Simulation summary

[HSE06] chalcopyrite ZnSnP2 in I-42d, Si substituting for Zn, 1 in 8: calculated maximum gap around the Fermi energy = 0.976 eV, calculated HOMO-LUMO energy gap ΔE_HL = 0.000 eV [lab value: undoped ZnSnP2 (I-42d): band gap 1.45 eV (298 K)]
[r2SCAN] Hf2Co2Zn, film, in (010) orientation,, ca. 10 Å thick, in the ordered crystal's own setting: work function φ = 4.12 eV
[PET-OMat-S (machine-learned potential)] monoclinic K2AcBiSe4 in P2/m, monoclinic, La substituting for Ac (LaAc), 1-in-4 replacement: ΔE_sub = -0.10 eV
[r2SCAN] PdCuSn2 in P-3m1, (11-20) surface, 8.2 Å film: surface energy γ = 1.05 J m-2